Relaxed structures from a DFT study of a free-standing (101) film of 6 cation layers cut from tetragonal (P42/nmc) ZrO2; indexed on a 3.6 × 3.6 × 5.2 Å cell, bare, doped with 1 Ca for Zr and 1 O vacancy per 45 Å² cell

They can include metastable forms, forms that only their symmetry keeps from distorting, and reference structures, such as a clean host or a free molecule. Many lattices were held, and may come from another functional. Learned potentials proposed many of the starting structures, and made any amorphous part.

A film (1 Ca, 47 O and 23 Zr atoms), relaxed in r2SCAN+rVV10:
71
Lattice="7.1895 0 0 3.5947 6.3247 0 0 0 30.5" pbc="T T F"
O 3.605 0.265 6.988
O 7.215 0.262 6.985
O 5.368 3.758 7.19
O 8.963 3.762 7.189
Zr 3.577 4.708 7.807
Zr 7.173 4.708 7.807
Zr 1.739 1.442 7.924
Zr 5.332 1.455 7.925
O 3.558 2.338 8.492
O 7.152 2.335 8.491
O 5.388 5.894 8.747
O 8.983 5.9 8.739
O 3.581 4.49 9.895
O 7.182 4.489 9.894
O 1.763 1.706 10.147
O 5.358 1.707 10.147
Zr 3.559 2.603 10.743
Zr 7.155 2.602 10.742
Zr 5.364 5.725 10.806
Zr 8.959 5.728 10.797
O 3.568 0.28 11.377
O 7.162 0.28 11.377
O 5.375 3.832 11.648
O 8.97 3.831 11.643
O 3.57 2.406 12.838
O 7.172 2.407 12.837
O 5.368 5.979 13.139
O 8.962 5.972 13.129
Zr 3.576 0.53 13.715
Zr 7.161 0.531 13.715
Zr 5.37 3.668 13.74
Zr 8.964 3.672 13.721
O 3.568 4.53 14.323
O 7.172 4.53 14.324
O 1.774 1.795 14.611
O 5.37 1.793 14.604
O 3.611 0.354 15.785
O 7.126 0.352 15.785
O 5.372 3.917 16.071
O 8.967 3.924 16.101
Zr 5.374 1.602 16.691
Zr 1.779 1.669 16.682
Zr 3.579 4.797 16.662
Zr 7.167 4.798 16.662
O 3.588 2.481 17.303
O 7.157 2.481 17.302
O 5.37 6.059 17.445
O 8.964 6.08 17.614
O 3.637 4.652 18.742
O 7.107 4.653 18.742
O 1.778 1.789 19.008
O 5.374 1.845 19.213
Zr 5.373 5.892 19.476
Zr 3.54 2.767 19.695
Zr 7.207 2.768 19.695
Zr 8.968 5.864 19.747
O 8.968 3.919 20.345
O 3.44 0.362 20.437
O 7.307 0.361 20.439
O 5.373 4.179 20.616
O 3.671 2.599 21.73
O 7.077 2.599 21.73
O 8.968 6.017 21.86
Zr 3.678 0.652 22.6
Zr 7.07 0.65 22.6
Zr 5.374 3.705 22.613
Ca 8.969 3.784 22.614
O 1.779 1.222 23.141
O 3.897 5 23.161
O 6.85 5.001 23.159
O 5.374 1.676 23.515

A film (1 Ca, 47 O and 23 Zr atoms), relaxed in r2SCAN+rVV10:
71
Lattice="7.1895 0 0 3.5947 6.3247 0 0 0 30.5" pbc="T T F"
O 3.491 0.262 7.017
O 7.088 0.261 7.019
O 5.325 3.758 7.221
O 8.925 3.757 7.22
Zr 3.524 4.705 7.835
Zr 7.12 4.706 7.84
Zr 1.764 1.446 7.955
Zr 5.36 1.447 7.958
O 3.542 2.331 8.531
O 7.136 2.339 8.514
O 5.312 5.893 8.773
O 8.9 5.895 8.773
O 3.516 4.489 9.921
O 7.115 4.486 9.93
O 1.736 1.703 10.176
O 5.343 1.703 10.18
Zr 3.539 2.599 10.774
Zr 7.137 2.6 10.774
Zr 5.329 5.724 10.828
Zr 8.929 5.723 10.834
O 3.531 0.288 11.391
O 7.131 0.268 11.426
O 5.309 3.83 11.675
O 8.926 3.827 11.676
O 3.516 2.404 12.885
O 7.129 2.405 12.855
O 5.342 5.97 13.171
O 8.911 5.971 13.156
Zr 3.535 0.525 13.732
Zr 7.125 0.523 13.762
Zr 5.327 3.681 13.759
Zr 8.923 3.657 13.761
O 3.524 4.555 14.318
O 7.131 4.507 14.386
O 5.365 1.785 14.611
O 1.677 1.789 14.663
O 3.567 0.371 15.77
O 7.075 0.331 15.874
O 5.295 3.903 16.073
O 8.956 3.925 16.143
Zr 5.31 1.614 16.659
Zr 3.552 4.769 16.712
Zr 7.125 4.794 16.691
Zr 1.729 1.651 16.758
O 7.083 2.538 17.283
O 3.554 2.472 17.354
O 5.441 6.014 17.48
O 8.75 6.097 17.637
O 7.069 4.608 18.835
O 3.529 4.865 18.772
O 1.554 1.651 19.039
O 5.546 1.634 19.402
Zr 5.353 5.856 19.54
Zr 7.182 2.759 19.746
Zr 9.03 5.898 19.682
Ca 3.536 2.683 19.756
O 8.903 3.953 20.501
O 3.381 0.298 20.613
O 0.169 0.151 20.736
O 5.386 4.062 20.774
O 7.31 2.553 21.905
O 8.923 5.907 22.032
O 3.357 2.598 22.126
Zr 8.922 3.925 22.477
Zr 3.6 0.619 22.655
Zr 7.088 0.577 22.71
Zr 5.313 3.639 22.718
O 3.683 4.82 23.298
O 6.997 4.761 23.271
O 1.75 0.805 23.424
O 5.373 1.662 23.483

A film (1 Ca, 47 O and 23 Zr atoms), relaxed in r2SCAN+rVV10:
71
Lattice="7.1895 0 0 3.5947 6.3247 0 0 0 30.5" pbc="T T F"
O 3.523 0.253 7.022
O 7.136 0.258 7.029
O 5.358 3.745 7.231
O 8.956 3.759 7.221
Zr 3.555 4.699 7.843
Zr 7.154 4.7 7.843
Zr 1.788 1.427 7.958
Zr 5.385 1.452 7.972
O 3.565 2.325 8.531
O 7.172 2.333 8.528
O 5.348 5.884 8.782
O 8.937 5.889 8.778
O 3.558 4.481 9.93
O 7.145 4.482 9.935
O 1.769 1.685 10.191
O 5.368 1.705 10.179
Zr 3.562 2.593 10.78
Zr 7.169 2.594 10.781
Zr 5.363 5.718 10.842
Zr 8.957 5.707 10.834
O 3.574 0.272 11.415
O 7.149 0.268 11.419
O 5.354 3.813 11.684
O 8.954 3.825 11.681
O 3.533 2.399 12.876
O 7.189 2.4 12.873
O 8.954 5.933 13.187
O 5.363 5.968 13.155
Zr 3.569 0.518 13.745
Zr 7.152 0.517 13.745
Zr 5.359 3.66 13.755
Zr 8.954 3.66 13.791
O 3.588 4.514 14.382
O 7.133 4.509 14.387
O 5.364 1.791 14.601
O 1.764 1.752 14.654
O 3.636 0.346 15.808
O 7.087 0.345 15.81
O 8.958 3.91 16.101
O 5.36 3.823 16.19
Zr 1.767 1.583 16.705
Zr 5.363 1.618 16.699
Zr 3.574 4.791 16.719
Zr 7.149 4.79 16.719
O 3.524 2.412 17.404
O 7.2 2.417 17.4
O 5.363 6.032 17.462
O 8.954 6.034 17.551
O 3.45 4.584 18.815
O 7.273 4.584 18.816
O 5.364 1.791 19.029
O 1.767 1.892 19.362
Zr 8.957 5.845 19.577
Zr 3.611 2.726 19.714
Zr 7.115 2.729 19.716
Ca 5.361 5.916 19.71
O 5.36 3.817 20.512
O 3.834 0.407 20.661
O 6.889 0.405 20.663
O 8.955 4.136 20.794
O 3.643 2.651 21.937
O 7.079 2.651 21.937
O 5.362 5.87 22.082
Zr 5.36 3.905 22.461
Zr 3.503 0.622 22.661
Zr 7.219 0.622 22.661
Zr 8.956 3.665 22.731
O 3.377 4.858 23.289
O 7.346 4.859 23.288
O 5.361 1.03 23.374
O 1.767 1.673 23.478

A film (1 Ca, 47 O and 23 Zr atoms), relaxed in r2SCAN+rVV10:
71
Lattice="7.1895 0 0 3.5947 6.3247 0 0 0 30.6" pbc="T T F"
O 7.147 1.141 6.987
O 3.589 0.513 7.293
O 5.483 3.802 7.261
O 8.834 3.809 7.257
Zr 7.158 4.912 7.948
Zr 1.652 1.646 8.027
Zr 5.458 1.625 8.032
Zr 3.569 4.592 7.957
O 3.56 2.697 8.583
O 5.059 5.946 8.597
O 9.278 5.938 8.646
O 7.153 2.667 8.996
O 7.159 5.276 10.018
O 2.015 1.479 10.226
O 3.602 4.629 10.159
O 5.113 1.495 10.27
Zr 9.06 5.723 10.826
Zr 5.285 5.753 10.792
Zr 3.546 2.695 10.893
Zr 7.15 2.515 11.045
O 7.153 0.479 11.41
O 8.816 3.718 11.443
O 5.52 3.769 11.63
O 5.626 6.273 12.741
O 3.663 2.269 12.851
O 8.8 6.058 12.9
O 7.114 2.386 13.107
Ca 8.956 3.648 13.812
Zr 7.257 0.451 13.867
Zr 5.405 3.503 13.861
Zr 3.588 0.454 14.01
O 3.8 4.719 14.062
O 6.959 4.685 14.506
O 1.769 1.449 14.797
O 5.314 1.653 14.759
O 7.012 0.201 15.926
O 3.663 0.288 16.101
O 5.296 3.765 16.224
O 8.969 3.852 16.191
Zr 1.771 1.508 16.845
Zr 7.133 4.652 16.783
Zr 5.349 1.483 16.886
Zr 3.533 4.692 16.917
O 7.178 2.389 17.411
O 3.514 2.412 17.482
O 5.302 5.946 17.689
O 9.009 5.921 17.799
O 7.105 4.528 18.902
O 3.606 4.519 18.971
O 1.744 1.707 19.235
O 5.352 1.775 19.162
Zr 3.544 2.608 19.778
Zr 7.145 2.642 19.78
Zr 5.345 5.752 19.825
Zr 8.932 5.743 19.852
O 3.563 0.328 20.43
O 7.116 0.318 20.442
O 5.386 3.856 20.705
O 8.939 3.856 20.661
O 7.195 2.446 21.843
O 3.553 2.462 21.834
O 5.342 6.031 22.066
O 8.925 5.986 22.113
Zr 7.105 0.557 22.645
Zr 3.517 0.594 22.665
Zr 5.362 3.648 22.777
Zr 8.947 3.634 22.771
O 3.563 4.597 23.385
O 7.138 4.58 23.401
O 1.823 1.763 23.613
O 5.381 1.756 23.574

A film (1 Ca, 47 O and 23 Zr atoms), relaxed in r2SCAN+rVV10:
71
Lattice="7.1895 0 0 3.5947 6.3247 0 0 0 30.6" pbc="T T F"
O 7.183 1.041 7.023
O 3.592 0.476 7.322
O 5.513 3.738 7.26
O 8.856 3.745 7.252
Zr 1.699 1.576 8.037
Zr 5.483 1.58 8.035
Zr 3.588 4.57 7.954
Zr 7.187 4.844 7.975
O 3.584 2.676 8.592
O 5.11 5.871 8.624
O 9.259 5.87 8.627
O 7.19 2.632 8.999
O 7.184 5.162 10.074
O 2.05 1.425 10.237
O 5.137 1.433 10.234
O 3.595 4.621 10.161
Zr 5.294 5.707 10.838
Zr 9.079 5.709 10.834
Zr 3.589 2.67 10.854
Zr 7.184 2.51 11.054
O 7.189 0.488 11.402
O 5.462 3.664 11.584
O 8.904 3.675 11.573
O 3.559 2.172 12.782
O 8.694 5.96 12.843
O 5.679 5.932 12.859
O 7.191 2.557 13.103
Ca 7.185 0.425 13.818
Zr 5.467 3.606 13.879
Zr 8.937 3.577 13.876
Zr 3.596 0.474 13.977
O 3.597 4.444 14.147
O 7.203 4.582 14.553
O 1.909 1.726 14.761
O 5.272 1.741 14.752
O 3.598 0.306 16.03
O 7.187 0.292 16.087
O 5.353 3.925 16.128
O 9.038 3.912 16.134
Zr 1.792 1.515 16.847
Zr 5.403 1.513 16.839
Zr 3.599 4.748 16.855
Zr 7.198 4.717 16.852
O 7.191 2.51 17.362
O 3.6 2.434 17.458
O 5.458 5.959 17.748
O 8.924 5.957 17.746
O 3.597 4.584 18.918
O 7.193 4.545 18.967
O 1.774 1.783 19.158
O 5.422 1.779 19.16
Zr 3.598 2.658 19.74
Zr 7.191 2.659 19.777
Zr 5.403 5.776 19.834
Zr 8.982 5.777 19.834
O 7.193 0.345 20.443
O 3.597 0.388 20.402
O 5.369 3.883 20.669
O 9.015 3.884 20.671
O 3.599 2.489 21.822
O 7.192 2.489 21.825
O 5.41 6.037 22.077
O 8.974 6.039 22.076
Zr 3.596 0.637 22.645
Zr 7.192 0.592 22.637
Zr 5.398 3.674 22.76
Zr 8.987 3.674 22.76
O 3.597 4.636 23.371
O 7.193 4.599 23.39
O 1.805 1.788 23.576
O 5.392 1.789 23.577

A film (1 Ca, 47 O and 23 Zr atoms), relaxed in r2SCAN+rVV10:
71
Lattice="7.1895 0 0 3.5947 6.3247 0 0 0 31" pbc="T T F"
O 5.366 4.062 6.976
O 2.254 3.079 7.17
O 7.079 0.405 7.285
O 3.501 0.462 7.641
Zr 3.624 4.381 7.902
Zr 1.59 1.404 8.027
Zr 6.82 4.739 8.244
Zr 5.426 1.118 8.283
O 7.058 2.657 8.708
O 8.911 5.287 8.74
O 5.115 5.624 8.982
O 4.19 2.8 9.165
O 1.834 1.593 10.056
O 5.986 0.904 10.182
O 6.965 4.677 10.383
Zr 7.119 2.541 10.934
O 3.588 4.816 10.987
Zr 8.786 5.539 11.07
Zr 5.308 5.965 11.114
Zr 3.451 2.719 11.171
O 3.642 0.669 11.644
O 8.768 3.527 11.763
O 5.404 2.893 11.912
O 0.55 0.936 12.208
O 5.918 5.289 13.001
O 9.011 5.798 13.101
O 3.359 2.702 13.4
Zr 3.551 0.544 13.848
O 7.243 2.861 13.959
Zr 5.251 3.583 14.051
Zr 7.081 0.661 14.195
Zr 8.937 3.946 14.163
O 3.705 4.917 14.604
O 5.228 1.491 14.73
O 1.895 1.038 14.907
O 7.568 5.428 15.227
O 8.932 3.581 16.171
O 5.641 3.659 16.173
O 7.081 0.61 16.293
Ca 3.673 4.698 16.922
Zr 1.735 1.524 16.98
O 3.62 2.04 17.033
Zr 5.534 1.665 17.128
Zr 7.266 4.63 17.115
O 7.352 2.601 17.815
O 5.626 5.91 17.801
O 8.709 6.024 17.893
O 3.255 4.274 19.061
O 5.358 2.173 19.22
O 2.013 1.73 19.356
O 7.15 4.556 19.364
Zr 9.091 5.577 19.926
O 7.209 0.37 19.984
Zr 7.35 2.533 19.967
Zr 5.574 5.929 19.984
Zr 3.674 2.703 20.194
O 3.832 0.456 20.674
O 8.897 3.716 21.046
O 5.043 4.204 21.101
O 6.717 2.286 21.904
O 1.805 0.284 22.175
O 9.267 5.952 22.217
O 3.558 2.528 22.332
Zr 3.885 0.478 22.777
Zr 5.384 3.592 23.021
Zr 9.167 3.857 23.069
Zr 7.304 0.768 23.175
O 7.162 4.783 23.412
O 3.765 4.759 23.788
O 5.327 1.628 23.922
O 8.436 2.227 24.024
